Simulation summary

Q: What does transition-state theory on optB88-vdW//r²SCAN+rVV10 (no better than guessing on published processes) give for the initial uptake of (tert-butylimido)tris(dimethylamido)tantalum after the inhibitor aniline (100 Pa; a layer with a one-molecule gap in each cell wherever it stays) on bare W(110) versus amorphous SiO2 with 4.1 OH per nm² (precursor at 10 Pa) (remark: r2SCAN+rVV10 missed its lab check on sticking probabilities; first steps on ideal surfaces, not a film's selectivity; one patch of a glass that a learned potential made; the limits are for a further step that takes 1 s or no time; the slab has a lower form; this approach missed its lab check on selectivity; uptake on W(110) may be too high)?
A: The lower limit of log_10[R_uptake(W(110))/R_uptake(SiO2)] at 250 °C is -3.5, the lower limit of log_10[R_uptake(W(110))/R_uptake(SiO2)] at 350 °C is -6.6, the upper limit of the common logarithm of the uptake rate on W(110) divided by that on SiO2, 250 °C is 0.0 and the upper limit of the common logarithm of the uptake rate on W(110) divided by that on SiO2, 350 °C is 0.0.